Relaxed structures from a DFT study of Ga on Al's site next to Zr on Al's site in Al2O3 (R-3c)

They can include metastable forms, forms that only their symmetry keeps from distorting, and reference structures, such as a clean host or a free molecule. Many lattices were held, and may come from another functional. Learned potentials proposed many of the starting structures, and made any amorphous part.

A supercell with the defect (74 Al, 1 Ga, 114 O and 1 Zr atoms, net moment 1 μB), relaxed in HSE06:
190
Lattice="4.7596 10.9917 -4.3321 7.1393 -9.6178 -4.3321 -11.8989 -1.374 -4.3321" pbc="T T T"
Al 0.002 -0.003 -11.074
Al 0.004 -2.75 -10.59
Al -2.367 1.371 -10.588
Al 2.363 1.372 -10.6
O -3.234 -0.044 -9.761
O 1.455 -0.003 -9.752
O 6.22 -0.009 -9.763
O 4.009 1.207 -9.774
O -0.724 1.258 -9.752
O 1.629 2.868 -9.777
O -3.113 -5.383 -9.737
O -0.921 -4.118 -9.747
O -3.11 -2.868 -9.744
O 1.654 -2.865 -9.749
O -0.715 -1.27 -9.748
O 4.029 -1.277 -9.747
O -3.074 2.872 -9.742
O -0.913 4.129 -9.744
O -3.101 5.386 -9.74
Ga 4.76 2.763 -8.978
Al -4.759 -5.497 -8.902
Al -0.002 -5.494 -8.912
Al -2.359 -1.393 -8.905
Al 2.376 -1.379 -8.906
Al 7.142 -1.37 -8.906
Al -0.004 2.743 -8.909
Al -4.708 2.773 -8.886
Al -2.377 6.871 -8.899
Al -4.757 -8.242 -8.424
Al -2.384 -4.125 -8.423
Al 2.381 -4.123 -8.425
Al -4.722 -0.003 -8.406
Al -0.007 -0.009 -8.43
Al 4.76 -0.024 -8.433
Al 9.528 0 -8.429
Al -2.361 4.13 -8.421
Al 2.345 4.133 -8.443
Al -4.752 8.242 -8.42
O 3.167 2.699 -7.651
O -3.836 -9.62 -7.588
O -6.399 -8.354 -7.579
O -1.649 -8.355 -7.584
O -4.032 -6.754 -7.59
O 0.728 -6.758 -7.585
O -6.212 -5.499 -7.577
O -1.459 -5.492 -7.596
O 3.306 -5.496 -7.589
O -4.033 -4.232 -7.578
O 0.727 -4.232 -7.591
O 5.483 -4.232 -7.577
O -6.411 -2.65 -7.575
O -1.652 -2.641 -7.584
O 3.106 -2.646 -7.579
O 7.863 -2.634 -7.576
O -3.832 -1.382 -7.574
O 0.917 -1.384 -7.593
O 5.681 -1.382 -7.579
O 10.445 -1.368 -7.578
O -6.411 -0.118 -7.591
O -1.647 -0.119 -7.575
O 3.099 -0.134 -7.588
O 7.885 -0.127 -7.586
O 5.552 1.427 -7.607
O 0.695 1.477 -7.584
O 10.261 1.485 -7.592
O -6.224 2.742 -7.614
O 8.084 2.749 -7.588
O -1.457 2.753 -7.577
O -4.023 4.013 -7.581
O 0.715 4.017 -7.58
O 5.538 4.138 -7.641
O -6.406 5.617 -7.576
O -1.649 5.612 -7.576
O 3.1 5.619 -7.587
O -3.836 6.866 -7.576
O 0.918 6.876 -7.577
O -6.405 8.133 -7.583
O -1.651 8.13 -7.583
O -4.032 9.727 -7.591
O -4.006 1.49 -7.541
Al -2.388 -6.863 -6.756
Al 2.389 -6.864 -6.754
Al 4.762 5.585 -6.766
Al -7.126 -6.872 -6.734
Al -4.761 -2.75 -6.734
Al 4.753 -2.752 -6.732
Al -0.003 -2.745 -6.745
Al 9.513 -2.734 -6.728
Al 2.321 1.324 -6.743
Al -7.139 1.369 -6.746
Al -2.365 1.372 -6.729
Al 7.206 1.351 -6.734
Al -4.755 5.496 -6.735
Al -0.004 5.504 -6.734
Al -2.38 9.61 -6.75
Al 2.394 -9.629 -6.27
Al -4.762 -5.489 -6.257
Al 0.008 -5.475 -6.273
Al 4.767 -5.496 -6.257
Al -2.386 -1.375 -6.259
Al 2.374 -1.383 -6.254
Al 7.135 -1.382 -6.255
Al -4.749 2.74 -6.251
Al -0.005 2.755 -6.258
Al -2.384 6.867 -6.255
Al 2.374 6.88 -6.255
Al 7.157 6.87 -6.257
Al -7.151 -1.38 -6.245
Al -9.516 2.76 -6.243
Zr 4.714 2.778 -6.13
O 4.037 -9.73 -5.421
O 1.718 -8.123 -5.444
O 6.416 -8.128 -5.417
O 3.857 -6.863 -5.417
O -0.964 -6.813 -5.448
O -3.122 -5.595 -5.417
O 1.668 -5.591 -5.446
O 6.416 -5.607 -5.415
O -5.49 -4.007 -5.413
O -0.729 -4.005 -5.421
O 4.035 -4.022 -5.413
O -8.059 -2.754 -5.399
O 6.217 -2.754 -5.411
O -3.307 -2.747 -5.415
O 1.452 -2.749 -5.421
O -10.254 -1.489 -5.409
O -5.492 -1.484 -5.416
O -0.744 -1.494 -5.415
O 4.027 -1.524 -5.406
O -7.869 0.115 -5.417
O -3.106 0.109 -5.412
O 1.571 0.072 -5.428
O 6.419 0.103 -5.408
O 3.697 1.14 -5.364
O -10.434 1.375 -5.421
O -5.685 1.373 -5.421
O -0.93 1.382 -5.411
O -7.865 2.634 -5.423
O -3.106 2.641 -5.405
O 1.65 2.633 -5.412
O 6.649 2.61 -5.361
O -5.49 4.227 -5.424
O -0.732 4.238 -5.41
O 3.915 4.441 -5.362
O -3.302 5.491 -5.416
O 1.431 5.517 -5.406
O 6.214 5.499 -5.417
O -0.739 6.764 -5.41
O 4.039 6.829 -5.43
O 1.651 8.361 -5.417
O 6.42 8.355 -5.411
O 3.838 9.631 -5.417
Al 4.769 -8.246 -4.574
Al -2.381 -4.115 -4.575
Al 2.381 -4.115 -4.58
Al -9.519 -0.004 -4.577
Al -4.757 0.001 -4.578
Al -0.033 -0.008 -4.573
Al -2.381 4.122 -4.57
Al 4.767 8.273 -4.574
Al 4.769 -0.057 -4.544
Al 2.308 4.148 -4.532
Al 2.417 -6.847 -4.106
Al 4.758 -2.768 -4.088
Al -4.761 -2.747 -4.091
Al -0.004 -2.733 -4.102
Al 2.357 1.322 -4.076
Al -7.139 1.373 -4.097
Al -2.382 1.381 -4.091
Al -0.021 5.514 -4.088
Al 4.742 5.541 -4.074
O 0.936 -4.085 -3.26
O -1.655 -2.853 -3.258
O -4.029 -1.261 -3.253
O -6.216 0.002 -3.251
O -1.462 0.003 -3.251
O -4.027 1.263 -3.261
O 3.113 2.855 -3.28
O 3.128 -5.371 -3.248
O 3.113 -2.862 -3.243
O 0.719 -1.262 -3.242
O 3.29 -0.028 -3.199
O 0.719 1.26 -3.243
O -1.648 2.862 -3.246
O 0.91 4.131 -3.242
O 3.093 5.402 -3.213
Al -2.377 -1.372 -2.41
Al 2.37 -1.388 -2.393
Al -0.003 2.748 -2.401
Al 0.002 0.003 -1.925
